DFT results

CALYO [I4mm]; r²SCAN (remark: or more); largest principal effective mass of holes: 50 m_0
NbSe2Cl2 [P-1]; r2SCAN+rVV10; largest principal effective mass of holes: 10.15 m_0; splitting between the top two valence bands at the VBM: 1.12 eV; minimum energy separation to the next conduction band for states near the CBM: 0.63 eV; smallest energy separation to the next band among states near the valence band maximum: 0.80 eV; electron mass mn* along the lightest direction parallel to the layers: 0.68 m_0; conduction-band effective mass ratio in the layer plane (heaviest to lightest direction): 10.3
CrSBr [P42/mmc]; r2SCAN+rVV10; largest principal effective mass of holes: 2.57 m_0; splitting between the top two valence bands at the VBM: 0.33 eV; minimum energy separation to the next conduction band for states near the CBM: 0.17 eV; smallest energy separation to the next band among states near the valence band maximum: 0.21 eV
MgZn(OH)4 [P2/m]; r2SCAN+rVV10; largest principal effective mass of holes: 4.28 m_0; splitting between the top two valence bands at the VBM: 1.01 eV; minimum energy separation to the next conduction band for states near the CBM: 3.99 eV; smallest energy separation to the next band among states near the valence band maximum: 0.43 eV; average in-plane hole effective mass: 1.17 m_0
AuCrS2 [R-3m]; r2SCAN+rVV10; largest principal effective mass of holes: 0.82 m_0; splitting between the top two valence bands at the VBM: 0.00 eV; minimum energy separation to the next conduction band for states near the CBM: 0.56 eV; smallest energy separation to the next band among states near the valence band maximum: 0.00 eV
Li4Ge5O12 [C2/c]; r²SCAN (remark: or more); largest principal effective mass of holes: 50 m_0
InGeS3 [R-3]; r2SCAN+rVV10; largest principal effective mass of holes: 1.01 m_0; splitting between the top two valence bands at the VBM: 0.86 eV; minimum energy separation to the next conduction band for states near the CBM: 1.10 eV; smallest energy separation to the next band among states near the valence band maximum: 0.66 eV; energy separation between the CBM and the opposite-spin conduction band edge: 0.00 eV; energy separation between the VBM and the opposite-spin valence band edge: 0.00 eV
Sc2In4O9 [P-3c1]; r²SCAN; largest principal effective mass of holes: 2.28 m_0; splitting between the top two valence bands at the VBM: 0.22 eV; minimum energy separation to the next conduction band for states near the CBM: 0.82 eV; smallest energy separation to the next band among states near the valence band maximum: 0.00 eV; energy separation between the CBM and the opposite-spin conduction band edge: 0.00 eV; energy separation between the VBM and the opposite-spin valence band edge: 0.00 eV
Sr3PbS4 [Pm-3m]; r²SCAN; largest principal effective mass of holes: 0.21 m_0; splitting between the top two valence bands at the VBM: 1.43 eV; minimum energy separation to the next conduction band for states near the CBM: 0.00 eV; smallest energy separation to the next band among states near the valence band maximum: 1.32 eV
ZnGaPS [Pmn21]; a calculation of effective masses (r2SCAN on HSE06's structure, without spin-orbit coupling) (remark: or more); largest principal effective mass of holes: 50 m_0
InSb2S4Cl [P21/m]; r2SCAN+rVV10; largest principal effective mass of holes: 14.82 m_0; splitting between the top two valence bands at the VBM: 0.29 eV; minimum energy separation to the next conduction band for states near the CBM: 0.54 eV; smallest energy separation to the next band among states near the valence band maximum: 0.23 eV; electron mass mn* along the lightest direction parallel to the layers: 0.83 m_0; conduction-band effective mass ratio in the layer plane (heaviest to lightest direction): 8.5
half-Heusler ZrIrAs [F-43m]; r2SCAN+rVV10; largest principal effective mass of holes: 0.50 m_0; splitting between the top two valence bands at the VBM: 0.00 eV; minimum energy separation to the next conduction band for states near the CBM: 2.04 eV; smallest energy separation to the next band among states near the valence band maximum: 0.00 eV; heavier-carrier mean m*: 0.50 m_0
Cs2TeSe4 [C2/m]; r2SCAN+rVV10; largest principal effective mass of holes: 2.33 m_0; splitting between the top two valence bands at the VBM: 0.52 eV; minimum energy separation to the next conduction band for states near the CBM: 0.82 eV; smallest energy separation to the next band among states near the valence band maximum: 0.27 eV; Nv*K* (electrons): 1.3
AlGeS3 [R-3]; r2SCAN+rVV10; largest principal effective mass of holes: 1.39 m_0; splitting between the top two valence bands at the VBM: 1.26 eV; minimum energy separation to the next conduction band for states near the CBM: 0.21 eV; smallest energy separation to the next band among states near the valence band maximum: 0.85 eV
Ba2MnZnSb2F2 [P-4m2]; r²SCAN (remark: or more); largest principal effective mass of holes: 50 m_0
potassium hexaiodotellurate [P21/c]; r2SCAN+rVV10; largest principal effective mass of holes: 2.83 m_0; splitting between the top two valence bands at the VBM: 0.19 eV; minimum energy separation to the next conduction band for states near the CBM: 0.00 eV; smallest energy separation to the next band among states near the valence band maximum: 0.00 eV; energy separation between the CBM and the opposite-spin conduction band edge: 0.00 eV; energy separation between the VBM and the opposite-spin valence band edge: 0.00 eV
Sr6Si2NH [I4/m]; r²SCAN; largest principal effective mass of holes: 0.59 m_0; splitting between the top two valence bands at the VBM: 0.00 eV; minimum energy separation to the next conduction band for states near the CBM: 0.00 eV; smallest energy separation to the next band among states near the valence band maximum: 0.00 eV; heavier-carrier mean m*: 0.34 m_0
tellurium dioxide [P-421m]; PBEsol; largest principal effective mass of holes: 4.05 m_0; hole density-of-states effective mass: 2.55 m_0; splitting between the top two valence bands at the VBM: 1.13 eV; smallest energy separation to the next band among states near the valence band maximum: 0.63 eV
strontium orthogermanate [P21/c]; r²SCAN; largest principal effective mass of holes: 44.37 m_0; splitting between the top two valence bands at the VBM: 0.01 eV; minimum energy separation to the next conduction band for states near the CBM: 1.39 eV; smallest energy separation to the next band among states near the valence band maximum: 0.00 eV; energy separation between the CBM and the opposite-spin conduction band edge: 0.00 eV; energy separation between the VBM and the opposite-spin valence band edge: 0.00 eV
BaCaSnS4 [I-4]; r²SCAN; largest principal effective mass of holes: 2.14 m_0; hole density-of-states effective mass: 1.42 m_0; splitting between the top two valence bands at the VBM: 0.26 eV; smallest energy separation to the next band among states near the valence band maximum: 0.17 eV; average effective mass m* of the heavier charge carrier relative to that of the lighter one: 1.79; heavier-carrier mean m*: 2.16 m_0
CsAgBr2 [Cmcm]; r2SCAN+rVV10; largest principal effective mass of holes: 21.6 m_0; splitting between the top two valence bands at the VBM: 0.00 eV; minimum energy separation to the next conduction band for states near the CBM: 0.91 eV; smallest energy separation to the next band among states near the valence band maximum: 0.00 eV; energy separation between the CBM and the opposite-spin conduction band edge: 0.00 eV; energy separation between the VBM and the opposite-spin valence band edge: 0.00 eV
tin(II) iodide [Pnma]; r2SCAN+rVV10; largest principal effective mass of holes: 1.812 m_0; splitting between the top two valence bands at the VBM: 0.24 eV; limited density-of-states mass mde for electrons: 1.26 m_0
CsSnBr2Cl [Pmc21]; r2SCAN+rVV10; largest principal effective mass of holes: 0.19 m_0; splitting between the top two valence bands at the VBM: 1.74 eV; minimum energy separation to the next conduction band for states near the CBM: 0.29 eV; smallest energy separation to the next band among states near the valence band maximum: 1.61 eV; energy separation between the CBM and the opposite-spin conduction band edge: 0.00 eV; energy separation between the VBM and the opposite-spin valence band edge: 0.00 eV
BaPb2S3 [P-3m1]; r2SCAN+rVV10; largest principal effective mass of holes: 0.50 m_0; splitting between the top two valence bands at the VBM: 1.19 eV; minimum energy separation to the next conduction band for states near the CBM: 1.32 eV; smallest energy separation to the next band among states near the valence band maximum: 0.92 eV; energy separation between the CBM and the opposite-spin conduction band edge: 0.00 eV; energy separation between the VBM and the opposite-spin valence band edge: 0.00 eV
zinc molybdate [Fd-3m]; r²SCAN; largest principal effective mass of holes: 2.29 m_0; splitting between the top two valence bands at the VBM: 0.00 eV; minimum energy separation to the next conduction band for states near the CBM: 0.00 eV; smallest energy separation to the next band among states near the valence band maximum: 0.00 eV
RbAg3Te2 [C2/m]; r2SCAN+rVV10; largest principal effective mass of holes: 3.73 m_0; splitting between the top two valence bands at the VBM: 0.31 eV; minimum energy separation to the next conduction band for states near the CBM: 0.71 eV; smallest energy separation to the next band among states near the valence band maximum: 0.12 eV; heavier-carrier mean m*: 0.51 m_0; electron–hole directional contrast: 18.7
SrCd2Sb2 [P-3m1]; r2SCAN+rVV10; largest principal effective mass of holes: 0.49 m_0; splitting between the top two valence bands at the VBM: 0.00 eV; minimum energy separation to the next conduction band for states near the CBM: 0.67 eV; smallest energy separation to the next band among states near the valence band maximum: 0.00 eV; heavier-carrier mean m*: 0.29 m_0; electron–hole directional contrast: 4.8
NaZnP [P63/mmc]; r²SCAN; largest principal effective mass of holes: 5.12 m_0; splitting between the top two valence bands at the VBM: 0.00 eV; minimum energy separation to the next conduction band for states near the CBM: 0.54 eV; smallest energy separation to the next band among states near the valence band maximum: 0.00 eV; energy separation between the CBM and the opposite-spin conduction band edge: 0.00 eV; energy separation between the VBM and the opposite-spin valence band edge: 0.00 eV
cesium iodate [R3m]; r2SCAN+rVV10; largest principal effective mass of holes: 1.46 m_0; splitting between the top two valence bands at the VBM: 0.61 eV; minimum energy separation to the next conduction band for states near the CBM: 0.00 eV; smallest energy separation to the next band among states near the valence band maximum: 0.53 eV; energy separation between the CBM and the opposite-spin conduction band edge: 0.00 eV; energy separation between the VBM and the opposite-spin valence band edge: 0.00 eV
zinc blende manganese selenide [F-43m]; r2SCAN+rVV10; largest principal effective mass of holes: 4.14 m_0; splitting between the top two valence bands at the VBM: 0.30 eV; minimum energy separation to the next conduction band for states near the CBM: 0.49 eV; smallest energy separation to the next band among states near the valence band maximum: 0.00 eV
defect chalcopyrite zinc indium selenide; r²SCAN; largest principal effective mass of holes: 0.78 m_0; splitting between the top two valence bands at the VBM: 0.00 eV; minimum energy separation to the next conduction band for states near the CBM: 1.29 eV; smallest energy separation to the next band among states near the valence band maximum: 0.00 eV
ZnBe2I4Cl2 [Ibam]; r2SCAN+rVV10; largest principal effective mass of holes: 22.97 m_0; splitting between the top two valence bands at the VBM: 0.13 eV; minimum energy separation to the next conduction band for states near the CBM: 0.47 eV; smallest energy separation to the next band among states near the valence band maximum: 0.00 eV; energy separation between the CBM and the opposite-spin conduction band edge: 0.00 eV; energy separation between the VBM and the opposite-spin valence band edge: 0.00 eV